DFT results

Calculations on Ba at the Ti position (BaTi) (site 2 of 2) in D024 TiPd$_3$ (P6$_3$/mmc, #194) (1 in 12) with SevenNet-0 (machine-learned potential) yield a substitution energy of 2.02 eV.

With DFT (LDA), we obtain for Sc substituting for Cd in chalcopyrite CdSnP2 (I-42d) (1 in 8) (remark: doubtful: it includes the strain energy of another functional's geometry) a substitution energy of -0.88 eV.

Calculations on In at the Au position (InAu) in tetragonal CrPd$_9$Au$_2$ (P4/mmm, #123) (1 in 4) with AM05 (remark: not the ground state; doubtful: it includes the strain energy of another functional's geometry) yield a substitution energy of -1.60 eV.

With DFT (LDA), we obtain for Cl substituting for S (site 3 of 3) in Mg2Pb2S3Se (Pm) (1 in 12) a substitution energy of 0.17 eV.

Calculations on Zr at the Ti position (ZrTi) (14-fold site) in orthorhombic Ti$_3$SiC (Cmcm, #63) (1 in 18) with DFT-PBEsol yield a substitution energy of 0.30 eV.

With r²SCAN+D3(BJ)-ATM+SOC, we obtain for Ir at the Sn position (IrSn) in A15 Ta$_3$Sn (1 in 8) a substitution energy of -1.21 eV.

Calculations on O at the N position (ON) (site 2 of 4) in tetragonal Hf$_2$Ti$_3$CN$_4$ (I4mm, #107) (1 in 20) with SevenNet-0 (machine-learned potential) yield a substitution energy of -1.42 eV.

With DFT-PBEsol, we obtain for Sn at the Al position (SnAl) in MoSi2-type Au$_2$Al (I4/mmm, #139) (1 in 16) a substitution energy of 1.15 eV.

With MACE-MPA-0 (machine-learned potential), we obtain for Co substituting for Fe (site 2 of 2) in MnFe3Al4 (P4/mmm) (1 in 12) a substitution energy of -0.55 eV.

Calculations on Al at the In position (AlIn) in tetragonal Sr$_2$Au$_4$InSn$_3$ (P-4m2, #115) (1 in 4) with BEEF-vdW (remark: doubtful: it includes the strain energy of another functional's geometry) yield a substitution energy of -0.11 eV.

With AM05, we obtain for vanadium at the Nb position in ilmenite-type LiNbO$_3$ (1 in 8) (remark: doubtful: it includes the strain energy of another functional's geometry) a substitution energy of 1.11 eV.

Calculations on Pb substituting for Ga (site 1 of 4) in InGa4BP6 (P1) (1 in 8) with DFT-PBEsol yield a substitution energy of 1.96 eV.

With optB88-vdW, we obtain for Mg at the Na position (MgNa) in double perovskite NaLa$_2$RuO$_6$ (1 in 4) (remark: not the ground state; doubtful: it includes the strain energy of another functional's geometry) a substitution energy of -2.28 eV.

With DFT (LDA), we obtain for Cl at the Se position (ClSe) (next to 1 Cd and 3 Zn) in monoclinic CdZnSe$_2$ (C2, #5) (1 in 18) (remark: doubtful: it includes the strain energy of another functional's geometry) a substitution energy of 0.51 eV.

Calculations on Te at the As position (TeAs) in monoclinic Zn$_2$Si$_2$P$_3$As (C2, #5) (1 in 4) with DFT-r2SCAN yield a substitution energy of 1.56 eV.

With optPBE-vdW, we obtain for Si at the Ge position (SiGe) in orthorhombic Hf$_2$TiGeO$_8$ (Cmmm, #65) (1 in 4) (remark: doubtful: it includes the strain energy of another functional's geometry) a substitution energy of -2.47 eV.

With DFT-HSE06, we obtain for Cu at the Mn position (CuMn) (site 1 of 3) in rhombohedral MnGa (R-3m, #166) (1 in 13) (remark: doubtful: it includes the strain energy of another functional's geometry) a substitution energy of -3.57 eV.

Calculations on Hg at the Zn position (HgZn) (9-fold site) in monoclinic Y$_3$Zn$_4$Al$_7$ (C2/m, #12) (1 in 12) with PET-OMat-S (machine-learned potential) yield a substitution energy of 0.34 eV.

With DFT-HSE06, we obtain for In at the Sn position (InSn) in orthorhombic Y$_5$Ga$_2$Sn (Fmmm, #69) (1 in 4) a substitution energy of 0.74 eV.

Calculations on Mn substituting for Zn in Zn2SiO4 (I-42d) (1 in 12) with DFT-r2SCAN yield a substitution energy of -0.55 eV.

Calculations on Hf at the Sc position (HfSc) in cubic ScTaCr$_4$ (F-43m, #216) (1 in 4) with WC (remark: doubtful: it includes the strain energy of another functional's geometry) yield a substitution energy of -0.59 eV.

With DFT-HSE06, we obtain for Pt at the Ir position (PtIr) in rhombohedral BaIr$_2$RhGa$_4$ (R-3m, #166) (1 in 8) a substitution energy of -0.71 eV.

With optB88-vdW, we obtain for Ta substituting for Hf in HfZr4Zn5 (P4/mmm) (1 in 4) (remark: doubtful: it includes the strain energy of another functional's geometry) a substitution energy of 1.09 eV.

Calculations on B at the O position (BO) in cubic Y$_6$In$_2$CO (Fm-3m, #225) (1 in 4) with DFT-HSE06 yield a substitution energy of 5.59 eV.

Calculations on N at the P position (N$_\text{P}$) (site 1 of 2) in triclinic SrV$_2$P$_4$O$_{14}$ (P-1, #2) (1 in 8) with DFT-HSE06 (remark: doubtful: it includes the strain energy of another functional's geometry) yield a substitution energy of 9.95 eV.

With DFT-r2SCAN, we obtain for F at the Cl position (FCl) in rhombohedral RbRuCl$_6$ (R-3m, #166) (1 in 24) a substitution energy of -1.58 eV.

Calculations on La at the Ti position (LaTi) (6-fold site) in ε-TiO (1 in 18) with DFT-PBEsol yield a substitution energy of 2.58 eV.

With PET-OMat-S (machine-learned potential), we obtain for Sb at the Te position (SbTe) in tetragonal Be$_2$CuGaTe$_4$ (I-42m, #121) (1 in 16) a substitution energy of 0.99 eV.

Calculations on S substituting for Se (site 2 of 4) in TaWSe2Te2 (P3m1) (1 in 12) with r²SCAN+rVV10+SOC (remark: doubtful: it includes the strain energy of another functional's geometry) yield a substitution energy of -0.47 eV.

With DFT (LDA), we obtain for C at the S position (C$_\text{S}$) in tetragonal V$_5$S$_4$ (I4/m, #87) (1 in 12) (remark: doubtful: it includes the strain energy of another functional's geometry) a substitution energy of 2.63 eV.

With r²SCAN+rVV10, we obtain for Pb substituting for Al in AgZn2AlO4 (I-42m) (1 in 4) a substitution energy of 6.71 eV.

With DFT-HSE06, we obtain for Br at the Te position (BrTe) in monoclinic Pt$_2$Se$_3$Te (P2/m, #10) (1 in 4) (remark: doubtful: it includes the strain energy of another functional's geometry) a substitution energy of 0.82 eV.